Task: estimate the r2SCAN with semicore states result for an O atom (bonded to 2 In and 2 Zn at 1.95 to 2.28 Å) in low-density amorphous InGaZnO$_4$ (5.53 g/cm³) (defect-free quenched configuration #8) (remark: such values missed their lab check; a learned potential made the glass).
Answer: quadrupole coupling C_Q of ¹⁷O 2.94 MHz